DFT results

gas-phase abstraction Ti(N(CH3)2)3Cp + CH3 → Ti(CH3NCH2)(N(CH3)2)2Cp + CH4; PBE0-D3(BJ)//ωB97X-D3(BJ) (remark: the same calculation in ωB97M-V missed its lab check on transition metals' reaction enthalpies); heat of reaction ΔH at 298 K -92.3 kJ mol⁻¹
CdMg3Te4 [P-43m, no. 215], Cd-site Pd, chemically ordered alloy; DD-RSH-CAM; q_max (stable charge states) 1 e; minimum stable charge q_min -2 e
acetic acid adsorbed on diamond(111), with one H on each top C atom, adsorbed as the whole molecule, 1.14 per square nanometre; r²SCAN+rVV10 (remark: not checked against measurements); electronic adsorption energy ΔE_ads, exothermic negative -0.29 eV
formation of RhH(NH2)2(CO)3 from RhH(CO)3 and N2H4 by gas-phase oxidative addition; PBE0-D3(BJ)//ωB97X-D3(BJ) (remark: the same calculation in ωB97M-V missed its lab check on activation energies; spin-contaminated); activation enthalpy at 298 K relative to the separated reactants on the singlet surface 224.2 kJ mol⁻¹
F-terminated m-HfO2(-111) (18.3 F nm⁻²), top Hf atom (originally bonded to 6 F; already out on the surface, 6.3 Å from its lattice site) carrying 4 OH (the surface has 4 F fewer), 1.31 nm² cell of a rebuilt version of the surface; r²SCAN+rVV10 (remark: a state is an ion pair, not a neutral adsorbed molecule; a state may be metastable; includes a rearrangement of the surface; the surface has many rebuilt forms, and lower ones may exist; the surface is metastable, as it has a lower form); Bader atomic charge of Hf 2.81 e; total ligand charge by Bader partitioning -2.67 e; Hf atom outward displacement -1.23 Å; number of remaining Hf–surface bonds 0
bare Mo(110), N atom (bonded to 2 C and Si) of intact adsorbed SiH2(NMe2)2, coverage 0.89 per nm²; RPBE ΔSCF on r²SCAN+rVV10 geometries (remark: not checked against measurements); core-level N 1s binding-energy shift (relative to N bonded to 2 C and Si in gaseous SiH2(NMe2)2, after adding the adsorbate-free surface's work function) -1.07 eV
the reaction Ni(NO)* → Ni* + NO* on Al-terminated NiAl(100); optB88-vdW//rev-vdW-DF2 (remark: the same calculation in rev-vdW-DF2 missed its lab check); activation energy from the adsorbed reactant 0.83 eV
Ru [P63/mmc, no. 194], Ti-F complex (substitutional Ti and off-center substitutional F on two Ru sites), cell with 96 lattice sites, actual separation 1.95 Å, nominal site separation 2.71 Å, 4 bridging host atoms, F 4-fold coordinated to Ru; r2SCAN; shortest fluorine-ruthenium distance 2.39 Å; F off-site displacement 0.82 Å
clean C54-TiSi2(001) slab, Ti atom (in C9H24N3Ti; bonded to 3 N, and to 2 Si and Ti of the surface) of reacted Ti(NEtMe)4 (split into C9H24N3Ti (on Si and Ti) and C3H8N (on Ti)), θ = 0.64 nm⁻²; r²SCAN ΔSCF on r²SCAN+rVV10 geometries (remark: its lab check passed, but had no case like this; the thin slab distorts; the surface is metastable, as it has a lower form; its calibration, in a metal, may not carry over; other products may be lower; less sure for a transition metal in a compound); EB(Ti 2p3/2) (EF = 0, calibrated to one experimental line) 454.75 eV
bare GaAs(110) following fluorine adsorption, 4.4 × 10¹⁴ cm⁻² F added, removal of one surface atom as GaF(g), 1.35 nm² supercell; RPBE//r²SCAN+rVV10 (remark: not checked against measurements; a rebuilt layer, which a real surface needn't reach; an upper bound); energy required for removal at the least strongly held site found, any ligands being taken from the surface 1.97 eV
GaF3(01-12) at its fivefold site, reaction Ga* + 3 F* + DME(g) → Ga vacancy + GaF3(DME)(g) (DME = 1,2-dimethoxyethane) at a top Ga atom (originally bonded to 5 F), 2.01 nm² supercell; rev-vdW-DF2//r²SCAN+rVV10 (remark: not checked against measurements); ΔE_rxn per atom removed (overall reaction) 2.45 eV
Si2Ta [P6222, no. 180], Pd solute, rich limits from the elemental reference phases or the onset of spontaneous vacancy formation, neglecting secondary compound phases; RPBE on r²SCAN geometries (remark: the same calculation in r2SCAN missed its lab check; this route is in doubt); activation energy for Ta-vacancy-mediated diffusion at equilibrium under Ta-rich conditions, referenced to the most stable site 9.89 eV; equilibrium activation energy for diffusion by the Ta vacancy mechanism, relative to its most stable site (Si-rich limit) 6.62 eV